First-principles data

Q: What does MACE-MPA-0 (machine-learned potential) give for TiTaSi2 (Immm)?
A: The bulk modulus is 165 GPa.

Task: estimate the SevenNet-0 (machine-learned potential) result for MgLaNi2Sb2 (P-3m1).
Answer: bulk modulus 80 GPa

Task: estimate the DFT-PBEsol result for hexagonal Cu2Rh (P-62m, no. 189).
Answer: bulk modulus 194 GPa

Task: estimate the rVV10 result for trigonal WSn2S5Se (P3m1, no. 156).
Answer: bulk modulus 41 GPa

Q: What does PET-OMAD-S (machine-learned potential) give for La6Ge2Se3S (C2)?
A: The bulk modulus is 68 GPa.

Q: What does PET-OMAD-S (machine-learned potential) give for orthorhombic Al3PtRhRu (Amm2, no. 38)?
A: The bulk modulus is 197 GPa.

Q: What does SevenNet-l3i5+D3(BJ) (machine-learned potential) give for LiZnSbO4 (I-4)?
A: The bulk modulus is 45 GPa.

Task: estimate the DFT-PBEsol result for hexagonal InPtZr (P-62m, no. 189).
Answer: bulk modulus 157 GPa